Computed values

Formula, Symmetry, System, Theory, Remark, Result
N-terminated ε-TaN(101̄1) with one Ta atom 3.3 Å below the surface replaced by In, -, -, r2SCAN+rVV10 on rescaled rev-vdW-DF2 geometries, the same calculation in rev-vdW-DF2 missed its lab check on pure metals, ΔE for host + InH₃(g) → host with In in place of one Ta + 3/2 H₂(g) + Ta(s) 2.43 eV
"a 3-atom Pt cluster on W(110), with half a layer of O in threefold hollows (2×1)", -, "lowest form found, unreacted with the surface", r2SCAN+rVV10, this method missed its lab check; rests on an intact structure that is metastable against reacting with the surface, "average adatom–adatom binding energy per atom of the cluster, isolated-adatom reference (positive = attractive) 0.18 eV; energy cost of splitting off one atom as an isolated adatom 0.41 eV; excess energy per atom relative to the bulk metal 0.13 eV; mean adsorption energy per atom relative to free atoms (positive = exothermic) 5.98 eV"
monoclinic HfO2, P21/c, "F on O's site next to Y on Hf's site, charge 0, on the O site with 3 Hf at 2.04 to 2.14 Å", r2SCAN, -, "O Bader charge (one atom, 3.1 Å from the defect center) -1.30 e; q_Bader(O) averaged over 2 atoms 3.3 Å from the defect center -1.35 e; O Bader charge (one atom, 3.4 Å from the defect center) -1.35 e; O Bader charge (one atom, 3.5 Å from the defect center) -1.30 e; q_Bader(O) averaged over 2 atoms 3.6 Å from the defect center -1.33 e; O Bader charge (one atom, 4.8 Å from the defect center) -1.34 e"
gas-phase dissociative electron attachment e⁻ + Co(vtms)(CO)(NO) → Co(vtms)(CO)⁻ + NO, -, vtms: vinyltrimethylsilane, r2SCAN-D4//ωB97X-D3(BJ), not checked against measurements; a ground state's spin is unsure, 0 K thermochemical threshold energy 1.55 eV